Q: What does r2SCAN give for Sm<sub>4</sub>Pd<sub>4</sub>Si<sub>3</sub> in C2/c?
A: The Bader volume averaged over Sm sites is 18.6 Å^3, the Bader volume averaged over Pd sites is 21.8 Å^3 and the Bader volume averaged over Si sites is 19.6 Å^3.